Calculated properties

With r2SCAN with HSE06 band edges, we obtain for YIr on GaN(10-10) (remark: this method failed its lab check) a barrier height Φ_Bn of 0.65 eV and a barrier height Φ_Bp of 2.50 eV.
With r2SCAN+rVV10 with HSE06 band edges, we obtain for Fm-3m TiN(100) on Pnma YAlO3(001) (remark: this method failed a lab check: a barrier's change between two metals on one substrate) a barrier height Φ_Bn of 2.75 eV and a barrier height Φ_Bp of 4.61 eV.
With r2SCAN with HSE06 band edges, we obtain for Si(110) contacted by Zr5Si3, with interfacial B (remark: this method failed its lab check) a barrier height Φ_Bn of 0.43 eV and a barrier height Φ_Bp of 0.69 eV.
Calculations on an a-Hf0.5Sr0.5O1.29N0.14 gate dielectric on GaN with r2SCAN with hybrid band edges (remark: a learned potential made the glass; this method failed a lab check: barrier for electrons) yield a conduction-band offset ΔE_c (Hf0.5Sr0.5O1.29N0.14 relative to GaN) of 1.959 eV.